| formula | case | theory | remark | Zn 2p3/2 CLS relative to the substrate component [eV] | initial-state Zn 2p3/2 chemical shift referenced to the substrate signal [eV] |
|---|---|---|---|---|---|
| hydroxylated wurtzite ZnO(0001) surface with 5.6 OH per nm² in bridge sites | surface Zn atom (bonded to 3 O, and to C of the adsorbate; 1.0 Å below the adsorbate-free surface's top heavy atom) beside reacted AlEt3 (split into C4H10Al (on O) and C2H5 (on Zn)), areal coverage of 0.92 per square nanometer | r2SCAN ΔSCF on r2SCAN+rVV10 geometries | its lab check passed, but had no case like this; the slab has an unscreened polarization field; the slab's own field lowers the top's lines by roughly 0.2 eV against the substrate's; other products may be lower | -0.33 | -0.08 |